DFT results

* amorphous InGaZnO4 of low density (4.75 g/cm³), Ga atom (bonded to 4 O; 3.67 Å from the defect) (the higher in coupling of 2 such) at an O vacancy holding one H (charge +1; as H on metal; the missing O was bonded to 2 In, 1 Ga and 1 Zn; nearest metals Ga at 2.0 Å, In at 2.0 Å, In at 2.5 Å, Zn at 2.8 Å and Zn at 3.5 Å): r²SCAN (remark: such values missed their lab check; a learned potential made the glass) quadrupole interaction constant C_Q of the ⁷¹Ga nucleus 21.1 MHz, EFG asymmetry parameter η 0.47